rhombohedral SrHfO2 (space group #160) by r2SCAN → calculated minimum direct band gap 0.760 eV